DFT results

Compound	Space group	System	Functional	Remark	Result
Zr2NiGe2	C2/m	Fe substitutional on Ni, 1 in every 6 substituted	HSE06	-	average DOS within approximately ±0.4 eV of the Fermi level 0.355 states/eV per atom
Ba6PN2	P-1	-	r2SCAN	-	average DOS within approximately ±0.4 eV of the Fermi level 0.514 states/eV per atom
TaWSSe3	P3m1	Sc substitutional on W (next to 6 Se), 1 in every 6 substituted	MS-B86bl	-	average DOS within approximately ±0.4 eV of the Fermi level 0.461 states/eV per atom
Sr3Pd7Ag2	C2/m	-	r2SCAN	-	average DOS within approximately ±0.4 eV of the Fermi level 0.368 states/eV per atom
ZrMoSeTe3	P3m1	I substituting for Te (site 3 of 3), 1 in 12	OFR2	-	average DOS within approximately ±0.4 eV of the Fermi level 0.399 states/eV per atom
Ta4Pt	I4/m	neutral Ta-on-Pt antisite, 25-atom cell	HSE06	-	average DOS within approximately ±0.4 eV of the Fermi level 0.611 states/eV per atom
SrIr5Zn7	C2	Au substitutional on Zn (next to 5 Ir, 1 Sr and 4 Zn), 1 in every 14 substituted	HISS	-	average DOS within approximately ±0.4 eV of the Fermi level 0.346 states/eV per atom
orthorhombic MnAl6	-	Bi substitutional on Al (site 2 of 3), 1 in every 24 substituted	AM05	-	average DOS within approximately ±0.4 eV of the Fermi level 0.367 states/eV per atom
Ti2SiAs3	P-4m2	Hf substitutional on Ti, 1 in every 8 substituted	rev-vdW-DF2	-	average DOS within approximately ±0.4 eV of the Fermi level 0.338 states/eV per atom
ZrMnGa5	P4/mmm	neutral Zr-on-Ga antisite (11-fold site), 28-atom cell	HSE06	-	average DOS within approximately ±0.4 eV of the Fermi level 0.310 states/eV per atom; DOS spin polarization near EF -6.81 %; total spin magnetic moment of the cell 10.03 μ_B; largest atomic spin magnetic moment 3.429 μ_B
TiNbSi	P31m	-	r2SCAN	-	average DOS within approximately ±0.4 eV of the Fermi level 0.748 states/eV per atom
Fe4CoAl	P4/mmm	neutral Fe vacancy (14-fold site), 24-atom cell	PBEsol	-	average DOS within approximately ±0.4 eV of the Fermi level 0.997 states/eV per atom; DOS spin polarization near EF 6.66 %; total spin magnetic moment of the cell 35.84 μ_B; largest atomic spin magnetic moment 2.589 μ_B
W2Mo4AlGa	Pmmm	-	r2SCAN	-	average DOS within approximately ±0.4 eV of the Fermi level 0.402 states/eV per atom; arithmetic mean of the Voigt and Reuss shear moduli 135.9 GPa; isotropic Young's modulus in the Voigt–Reuss–Hill (VRH) scheme 345.4 GPa; energy of mixing ΔE_mix (reference states: WMo2Al and WMo2Ga, both in space group P42/mmc) -0.856 meV/atom; Voigt-Reuss-Hill Poisson ratio ν_VRH 0.271; polycrystalline longitudinal sound velocity 6.102 km/s
NbBC	P-6m2	-	MS-B86bl	-	average DOS within approximately ±0.4 eV of the Fermi level 0.354 states/eV per atom
MnCo3Ga4	P4/mmm	Fe substitutional on Co (8-fold site), 1 in every 12 substituted	r2SCAN+rVV10	doubtful: the cells may be in different spin or electronic states, so their differences needn't come from the stated change	average DOS within approximately ±0.4 eV of the Fermi level 0.440 states/eV per atom; DOS spin polarization near EF -18.16 %; total spin magnetic moment of the cell 11.22 μ_B
Ba5Sr4Ca4	P-1	La substitutional on Sr, 1 in every 8 substituted	PBEsol	-	average DOS within approximately ±0.4 eV of the Fermi level 1.439 states/eV per atom
Pd9Au2Ag	P4/mmm	In substitutional on Au, 12.5% In substitution	HSE06	-	average DOS within approximately ±0.4 eV of the Fermi level 0.739 states/eV per atom
Ga5Al3N6As2	P3m1	S substitutional on As (next to 4 Ga), 1 in every 6 substituted	r2SCAN	-	average DOS within approximately ±0.4 eV of the Fermi level 0.074 states/eV per atom
Zn3Al2Si3N8	Pm	C substitutional on N (site 7 of 8), 12.5% C substitution	PBEsol	-	average DOS within approximately ±0.4 eV of the Fermi level 0.124 states/eV per atom
TaIrCu4	F-43m	neutral Ta-on-Ir antisite, 24-atom cell	PBEsol	-	average DOS within approximately ±0.4 eV of the Fermi level 0.630 states/eV per atom
MgAu14Cu	P4/mmm	Zn substitutional on Au (site 4 of 5), 1 in every 28 substituted	r2SCAN+SOC	-	average DOS within approximately ±0.4 eV of the Fermi level 0.295 states/eV per atom
La2Ir4ZnGe3	P-4m2	neutral missing La atom, calculated in a cell of 30 atoms	vdW-DF-C09	-	average DOS within approximately ±0.4 eV of the Fermi level 0.502 states/eV per atom
MgGa12	Im-3	neutral H interstitial, 26-atom cell	HISS	-	average DOS within approximately ±0.4 eV of the Fermi level 0.315 states/eV per atom
Ba3LaSr4Zn2	Amm2	-	vdW-DF-cx	-	average DOS within approximately ±0.4 eV of the Fermi level 1.106 states/eV per atom